First-principles data

| crystal | symmetry | functional | density [g/cm³] | mean nearest-neighbour (NN) spacing [Å] | lattice parameter a [Å] | b lattice parameter [Å] | lattice parameter c [Å] | average P-site bond length (first coordination sphere) [Å] |
|---|---|---|---|---|---|---|---|---|
| AgPAsI | Pmm2, #25 | PBEsol | 6.224 | 2.558 | 3.407 | 4.429 | 6.023 | 2.291 |